* Cd2AsCl [P3m1], (11-20) surface, 9.0 Å film: RPBE VBM depth below vacuum 5.01 eV
* delafossite CuInO2 [R-3m], (11-20) surface, 10.1 Å film: PBE VBM depth below vacuum 4.60 eV
* MgCdZn₂O₄ [Cm], (010) slab, 8.3 Å thin film: PBEsol VBM depth below vacuum 5.74 eV
* Bi₃SbTe₆, free-standing 2D crystal: rSCAN VBM depth below vacuum 5.53 eV